Calculated properties

Q: What does transition-state theory with Eckart tunneling on PW6B95-D3(BJ)//ωB97X-D3(BJ) give for the gas-phase ligand exchange VOCl3 + SiH2I2 → VOCl2I + SiH2ClI (remark: not checked against measurements)?
A: The log₁₀ of the rate coefficient in cm³ molecule⁻¹ s⁻¹ at 100 °C in the high-pressure limit is -27.5, the log₁₀ of the rate coefficient in cm³ molecule⁻¹ s⁻¹ at 200 °C in the high-pressure limit is -25.0, the log₁₀ of the rate coefficient in cm³ molecule⁻¹ s⁻¹ at 300 °C in the high-pressure limit is -23.3 and the log₁₀ of the rate coefficient in cm³ molecule⁻¹ s⁻¹ at 400 °C in the high-pressure limit is -22.1.

Task: estimate the transition-state theory with Eckart tunneling on PW6B95-D3(BJ)//ωB97X-D3(BJ) result for the gas-phase conversion of TaH(CH3)2Cl2 to TaH2(CH3)Cl2 via protonolysis by H2 with release of CH4 (remark: the same calculation in ωB97M-V missed its lab check on rates).
Answer: log₁₀ of the rate coefficient in cm³ molecule⁻¹ s⁻¹ at 100 °C in the high-pressure limit -25.4, log₁₀ of the rate coefficient in cm³ molecule⁻¹ s⁻¹ at 200 °C in the high-pressure limit -22.7, log₁₀ of the rate coefficient in cm³ molecule⁻¹ s⁻¹ at 300 °C in the high-pressure limit -20.9 and log₁₀ of the rate coefficient in cm³ molecule⁻¹ s⁻¹ at 400 °C in the high-pressure limit -19.6

Q: What does transition-state theory with Eckart tunneling on CCSD(T)//ωB97X-D3(BJ) give for the gas-phase ligand exchange MoO2F2 + BCl3 → MoO2ClF + BCl2F (remark: not checked against measurements; its basis overbinds saddles with such heavy atoms, so the barrier is probably too low)?
A: The log₁₀ of the rate coefficient in cm³ molecule⁻¹ s⁻¹ at 100 °C in the high-pressure limit is -15.7, the log₁₀ of the rate coefficient in cm³ molecule⁻¹ s⁻¹ at 200 °C in the high-pressure limit is -15.4, the log₁₀ of the rate coefficient in cm³ molecule⁻¹ s⁻¹ at 300 °C in the high-pressure limit is -15.2 and the log₁₀ of the rate coefficient in cm³ molecule⁻¹ s⁻¹ at 400 °C in the high-pressure limit is -15.0.

Task: estimate the transition-state theory with Eckart tunneling on r2SCAN-D4//ωB97X-D3(BJ) result for the gas-phase formation of HfClF3 and BCl2F from HfF4 and BCl3 via ligand exchange (remark: not checked against measurements; overstated, as the saddle lies below the reactants).
Answer: log₁₀ of the rate coefficient in cm³ molecule⁻¹ s⁻¹ at 100 °C in the high-pressure limit -12.2, log₁₀ of the rate coefficient in cm³ molecule⁻¹ s⁻¹ at 200 °C in the high-pressure limit -12.5, log₁₀ of the rate coefficient in cm³ molecule⁻¹ s⁻¹ at 300 °C in the high-pressure limit -12.6 and log₁₀ of the rate coefficient in cm³ molecule⁻¹ s⁻¹ at 400 °C in the high-pressure limit -12.7

Task: estimate the transition-state theory with Eckart tunneling on ωB97M-V//ωB97X-D3(BJ) result for the reaction of SiH2I2 with SiH2Cl2 to form SiHCl2SiHI2 and H2 in the gas phase (remark: not checked against measurements).
Answer: log₁₀ of the rate coefficient in cm³ molecule⁻¹ s⁻¹ at 100 °C in the high-pressure limit -51.7, log₁₀ of the rate coefficient in cm³ molecule⁻¹ s⁻¹ at 200 °C in the high-pressure limit -44.0, log₁₀ of the rate coefficient in cm³ molecule⁻¹ s⁻¹ at 300 °C in the high-pressure limit -38.9 and log₁₀ of the rate coefficient in cm³ molecule⁻¹ s⁻¹ at 400 °C in the high-pressure limit -35.3

Task: estimate the transition-state theory with Eckart tunneling on PBE0-D3(BJ)//ωB97X-D3(BJ) result for the gas-phase protolysis MoO2Br2 + CH3CH2OH → MoO2(CH3CH2O)Br + HBr (remark: the same calculation in ωB97M-V missed its lab check on rates).
Answer: log₁₀ of the rate coefficient in cm³ molecule⁻¹ s⁻¹ at 100 °C in the high-pressure limit -18.5, log₁₀ of the rate coefficient in cm³ molecule⁻¹ s⁻¹ at 200 °C in the high-pressure limit -17.8, log₁₀ of the rate coefficient in cm³ molecule⁻¹ s⁻¹ at 300 °C in the high-pressure limit -17.3 and log₁₀ of the rate coefficient in cm³ molecule⁻¹ s⁻¹ at 400 °C in the high-pressure limit -16.9

Task: estimate the transition-state theory with Eckart tunneling on PBE0-D3(BJ)//ωB97X-D3(BJ) result for the formation of Rh(GeH2Cl)Cl2 from RhCl3 and GeH2 via gas-phase insertion (remark: the same calculation in ωB97M-V missed its lab check on rates; in ωB97M-V at 300 °C it's limited by collisions, so only an upper bound; a ground state's spin is unsure; needs a change of spin, so may be far slower; overstated, as the saddle lies below the reactants; may be far slower at low pressure).
Answer: log10 of the high-pressure-limit rate constant (cm³ molecule⁻¹ s⁻¹) for the singlet pathway at 100 °C -9.5, log10 of the high-pressure-limit rate constant (cm³ molecule⁻¹ s⁻¹) for the singlet pathway at 200 °C -9.5, log10 of the high-pressure-limit rate constant (cm³ molecule⁻¹ s⁻¹) for the singlet pathway at 300 °C -9.4 and log10 of the high-pressure-limit rate constant (cm³ molecule⁻¹ s⁻¹) for the singlet pathway at 400 °C -9.4

Q: What does transition-state theory with Eckart tunneling on PW6B95-D3(BJ)//ωB97X-D3(BJ) give for the gas-phase conversion of Zr(OH)F3 to Zr(OH)2F2 via protonolysis by H2O with release of HF (remark: the same calculation in ωB97M-V missed its lab check on rates)?
A: The log₁₀ of the rate coefficient in cm³ molecule⁻¹ s⁻¹ at 100 °C in the high-pressure limit is -15.7, the log₁₀ of the rate coefficient in cm³ molecule⁻¹ s⁻¹ at 200 °C in the high-pressure limit is -14.8, the log₁₀ of the rate coefficient in cm³ molecule⁻¹ s⁻¹ at 300 °C in the high-pressure limit is -14.4 and the log₁₀ of the rate coefficient in cm³ molecule⁻¹ s⁻¹ at 400 °C in the high-pressure limit is -14.1.

Q: What does transition-state theory with Eckart tunneling on CCSD(T)//ωB97X-D3(BJ) give for the gas-phase reaction WO2Cl2 + HN(CH3)2 → WO2(N(CH3)2)Cl + HCl (remark: the same calculation in ωB97M-V missed its lab check on rates; its basis overbinds saddles with such heavy atoms, so the barrier is probably too low)?
A: The log₁₀ of the rate coefficient in cm³ molecule⁻¹ s⁻¹ at 100 °C in the high-pressure limit is -19.3, the log₁₀ of the rate coefficient in cm³ molecule⁻¹ s⁻¹ at 200 °C in the high-pressure limit is -18.3, the log₁₀ of the rate coefficient in cm³ molecule⁻¹ s⁻¹ at 300 °C in the high-pressure limit is -17.6 and the log₁₀ of the rate coefficient in cm³ molecule⁻¹ s⁻¹ at 400 °C in the high-pressure limit is -17.1.

Q: What does transition-state theory with Eckart tunneling on ωB97M-V//ωB97X-D3(BJ) give for the gas-phase protolysis Ru(CH2CHCH2)2(cod) + HI → Ru(CH2CHCH2)(cod)I + CH3CHCH2 (cod: 1,5-cyclooctadiene) (remark: this method missed its lab check on rates)?
A: The log₁₀ of the rate coefficient in cm³ molecule⁻¹ s⁻¹ at 100 °C in the high-pressure limit is -19.4, the log₁₀ of the rate coefficient in cm³ molecule⁻¹ s⁻¹ at 200 °C in the high-pressure limit is -18.2, the log₁₀ of the rate coefficient in cm³ molecule⁻¹ s⁻¹ at 300 °C in the high-pressure limit is -17.4 and the log₁₀ of the rate coefficient in cm³ molecule⁻¹ s⁻¹ at 400 °C in the high-pressure limit is -16.9.

Task: estimate the transition-state theory with Eckart tunneling on PBE0-D3(BJ)//ωB97X-D3(BJ) result for the gas-phase ligand exchange Ni(acac)2 + SiH3N(CH3)2 → Ni(N(CH3)2)(acac) + SiH3OC(CH3)(CHC(CH3)(O)) (acac: acetylacetonate) (remark: not checked against measurements; a ground state's spin is unsure; a far lower saddle may exist).
Answer: log₁₀ of the rate coefficient in cm³ molecule⁻¹ s⁻¹ at 100 °C in the high-pressure limit -25.7, log₁₀ of the rate coefficient in cm³ molecule⁻¹ s⁻¹ at 200 °C in the high-pressure limit -23.3, log₁₀ of the rate coefficient in cm³ molecule⁻¹ s⁻¹ at 300 °C in the high-pressure limit -22.2 and log₁₀ of the rate coefficient in cm³ molecule⁻¹ s⁻¹ at 400 °C in the high-pressure limit -21.4

Task: estimate the transition-state theory with Eckart tunneling on CCSD(T)//ωB97X-D3(BJ) result for the homogeneous gas reaction in which Rh(CH2CHCH2)(CO)2 oxidatively adds N2H4 to afford Rh(CH2CHCH2)(NH2)2(CO)2 (remark: the same calculation in ωB97M-V missed its lab check on rates; spin-contaminated; may be far slower at low pressure; its basis overbinds saddles with such heavy atoms, so the barrier is probably too low).
Answer: log₁₀ of the rate coefficient in cm³ molecule⁻¹ s⁻¹ at 100 °C in the high-pressure limit -38.9, log₁₀ of the rate coefficient in cm³ molecule⁻¹ s⁻¹ at 200 °C in the high-pressure limit -33.7, log₁₀ of the rate coefficient in cm³ molecule⁻¹ s⁻¹ at 300 °C in the high-pressure limit -30.3 and log₁₀ of the rate coefficient in cm³ molecule⁻¹ s⁻¹ at 400 °C in the high-pressure limit -27.9

Q: What does transition-state theory with Eckart tunneling on PBE0-D3(BJ)//ωB97X-D3(BJ) give for the gas-phase oxidative addition Pt(acac)2 + Si2H6 → Pt(SiH3)2(acac)2 (acac: acetylacetonate) (remark: the same calculation in ωB97M-V missed its lab check on rates; may be far slower at low pressure)?
A: The log₁₀ of the rate coefficient in cm³ molecule⁻¹ s⁻¹ at 300 °C in the high-pressure limit is -23.9.

Q: What does transition-state theory with Eckart tunneling on CCSD(T)//ωB97X-D3(BJ) give for the homogeneous gas reaction in which Rh(CH2CHCH2)(CO) oxidatively adds CH3OH to afford RhH(CH2CHCH2)(CH3O)(CO) (remark: the same calculation in ωB97M-V missed its lab check on rates; may be far slower at low pressure; its basis overbinds saddles with such heavy atoms, so the barrier is probably too low)?
A: The log₁₀ of the rate coefficient in cm³ molecule⁻¹ s⁻¹ at 100 °C in the high-pressure limit is -19.8, the log₁₀ of the rate coefficient in cm³ molecule⁻¹ s⁻¹ at 200 °C in the high-pressure limit is -18.7, the log₁₀ of the rate coefficient in cm³ molecule⁻¹ s⁻¹ at 300 °C in the high-pressure limit is -18.0 and the log₁₀ of the rate coefficient in cm³ molecule⁻¹ s⁻¹ at 400 °C in the high-pressure limit is -17.4.

Task: estimate the transition-state theory with Eckart tunneling on r2SCAN-D4//ωB97X-D3(BJ) result for the gas-phase silylation Ru(acac)2(CO)2 + SiH2Cl2 → Ru(SiHCl2)(acac)(CO)2 + Hacac (Hacac: acetylacetone (enol), acac: acetylacetonate) (remark: not checked against measurements; part of the path wasn't followed, so the barrier may be higher).
Answer: log₁₀ of the rate coefficient in cm³ molecule⁻¹ s⁻¹ at 100 °C in the high-pressure limit -25.9, log₁₀ of the rate coefficient in cm³ molecule⁻¹ s⁻¹ at 200 °C in the high-pressure limit -23.7, log₁₀ of the rate coefficient in cm³ molecule⁻¹ s⁻¹ at 300 °C in the high-pressure limit -22.2 and log₁₀ of the rate coefficient in cm³ molecule⁻¹ s⁻¹ at 400 °C in the high-pressure limit -21.2

Task: estimate the transition-state theory with Eckart tunneling on ωB97M-V//ωB97X-D3(BJ) result for the formation of Ti(SiClF2)(CH3)Cl2 from Ti(CH3)Cl3 and SiF2 via gas-phase insertion (remark: this method missed its lab check on rates; overstated, as the saddle lies below the reactants; may be far slower at low pressure).
Answer: log₁₀ of the rate coefficient in cm³ molecule⁻¹ s⁻¹ at 100 °C in the high-pressure limit -15.5, log₁₀ of the rate coefficient in cm³ molecule⁻¹ s⁻¹ at 200 °C in the high-pressure limit -15.3, log₁₀ of the rate coefficient in cm³ molecule⁻¹ s⁻¹ at 300 °C in the high-pressure limit -15.2 and log₁₀ of the rate coefficient in cm³ molecule⁻¹ s⁻¹ at 400 °C in the high-pressure limit -15.1